a shorted capacitor of wurtzite Al0.67Sc0.33N (0001) between Ti-ended TiN(111) electrodes, 8 cation planes thick, ordered alloy with zigzag chains of the rarer cation, rock-salt TiN strained to fit the film, abrupt single-domain model, with Hf in place of all the outermost cations at its top interface, polarized toward the top interface by LDA on r2SCAN+rVV10 geometries (remark: not checked against measurements; the electrode is strained by up to 5.6%) → through-thickness electric field in the film (positive along P, negative against it) 1.8 MV/cm
short-circuited Mo(110)/Hf$_{0.5}$Zr$_{0.5}$O$_2$(001)/Mo(110) capacitor with a polar Pca2_1 film, bcc molybdenum constrained to the film's in-plane cell, ordered alloy 8 cationic layers thick, one domain, sharp interfaces, 1/2 surplus oxygen per outer-layer cation on the top-electrode side, polarization defined against cubic fluorite and pointing to that side by r2SCAN+rVV10 (remark: not checked against measurements) → through-thickness electric field in the film (positive along P, negative against it) -0.1 MV/cm
short-circuited W(110)/ZrO$_2$(001)/W(110) capacitor with a polar Pca2_1 film, 8-cation-plane slab, bcc W in-plane strained to the film, sharp interfaces, single domain, polarization measured from the cubic fluorite phase, top interface carrying 1/2 fewer O and 1/2 extra F per outermost cation, P toward the top interface by r2SCAN+rVV10 (remark: not checked against measurements) → through-thickness electric field in the film (positive along P, negative against it) -0.2 MV/cm
ferroelectric o-phase (Pca21) Hf$_{0.5}$Zr$_{0.5}$O$_2$ (001) layer between two grounded N-terminated TiN (111) contacts, t$_{FE}$ = 8 cation layers, ordered cations, B1-TiN strained to the FE lattice, abrupt monodomain model, P vs. cubic fluorite by TASK on r2SCAN+rVV10 geometries (remark: not checked against measurements; an electrode reconstructed) → through-thickness electric field in the film (positive along P, negative against it) 9.2 MV/cm